compound; symmetry; case; method; result; measured
KO3Br; R3m; -3% biaxial strain in the (0001) plane, other dimensions held; GW (G₀W₀@PBE); theoretical Eg (direct) 6.342 eV; -
NiB; P63/mmc; on the lattice of RhB; LAK; theoretical band gap 0.00 eV; unstrained NiB (Cmcm): band gap = 0 eV (metallic, no gap)
HfZrPdAl; F-43m; -; PET-OMat-S (machine-learned potential); compression modulus 109 GPa; -
KLaTi2O6; Pmm2; +2.4% uniaxial strain along [001]; PBE; "first-shell Ti bond distance (max.) 2.288 angstrom; ⟨ε⊥⟩ -0.425 %"; -